Computed values

* Pd5Mn in Cmmm: LDA net magnetic moment μ 0.81 Bohr magnetons per atom
* BaSrCdP2 in Cmc21: SevenNet-l3i5 (machine-learned potential) minimum optical phonon frequency ω_min at the Γ point (imaginary modes negative) 60.24 1/cm
* Ca3GeO5 in P-43m, -1.5% biaxial strain in the (001) plane, other dimensions held: r²SCAN effective mass of electrons 0.43 mₑ
* MgIrNiGa in F-43m: PET-OMat-S (machine-learned potential) minimum optical phonon frequency ω_min at the Γ point (imaginary modes negative) 144.0 1/cm